Simulation summary

orthorhombic Mg5SSe4 (space group #71)
functional: MGGAC
remark: doubtful
average electron effective mass: 0.32 m₀

LiTlTiF6 (space group P312)
functional: PBEsol
remark: doubtful
average electron effective mass: 8.95 m₀

Fr2BaPbF6 (space group R3)
functional: r2SCAN+SOC
average electron effective mass: 1.66 m₀

rhombohedral MnHfO3 (space group #148)
functional: vdW-DF-cx
remark: doubtful
average electron effective mass: 3.17 m₀

rhombohedral TiPdPtTe3Se3 (space group #146)
functional: r2SCAN
remark: doubtful: the gap is so narrow that the bands may be inverted
average electron effective mass: 0.88 m₀

triclinic CaAuF5 (space group #2)
functional: r2SCAN
remark: doubtful
average electron effective mass: 4.07 m₀

orthorhombic Rb2Pt3Se4 (space group #69)
functional: HSE06
average electron effective mass: 0.64 m₀

Cd2Sn2SSe3 (space group P3m1)
functional: LAK
average electron effective mass: 0.75 m₀

tetragonal Cs2SrMnI5Br (space group #107)
functional: LDA
remark: doubtful
average electron effective mass: 2.30 m₀

triclinic MgCdZn4Se4STe (space group #1)
functional: SCAN
average electron effective mass: 0.14 m₀

monoclinic Ba3Sr3P3ICl2 (space group #8)
functional: r2SCAN
remark: doubtful
average electron effective mass: 0.49 m₀

rhombohedral Pb2Zn2S3Se (space group #160)
functional: HLE16
average electron effective mass: 1.26 m₀

PbMgSSe (space group C2/m)
functional: r2SCAN
remark: doubtful
average electron effective mass: 0.75 m₀

tetragonal NaLiHgSiSe4 (space group #82)
functional: rMS-RPBEl
average electron effective mass: 0.20 m₀

rhombohedral Na2B2ZrO6 (space group #166)
functional: r2SCAN
average electron effective mass: 0.80 m₀

monoclinic VCdBr4 (space group #12)
functional: LDA
average electron effective mass: 0.29 m₀

Ga2Al3As5 (space group R3m)
functional: TPSS
average electron effective mass: 0.08 m₀

monoclinic Cs3Rb3Au2Br4 (space group #12)
functional: MS2
remark: doubtful
average electron effective mass: 0.72 m₀

SbGaF6 (space group R-3)
functional: r2SCAN
remark: doubtful
average electron effective mass: 0.71 m₀

trigonal In3Al3PAs5 (space group #156)
functional: revTPSS
average electron effective mass: 0.08 m₀

monoclinic Pd2GeO6 (space group #12)
functional: r2SCAN+rVV10
average electron effective mass: 0.97 m₀

K2ThI5Br (space group Cm)
functional: HSE06+D3(BJ)
average electron effective mass: 1.15 m₀

tetragonal Cs2CdO2 (space group #139)
functional: r2SCAN
average electron effective mass: 0.67 m₀

monoclinic In6P3SbAs2 (space group #8)
functional: TASK
average electron effective mass: 0.07 m₀